Compound, Space group, Case, Theory, "Near-Fermi-level density of states (DOS, window half-width ≈ 0.2 eV) [states/eV per atom]"
As4SSc5(100) surface, I4/m, 8.5 Å thick layer, hybrid DFT (HSE06), 0.236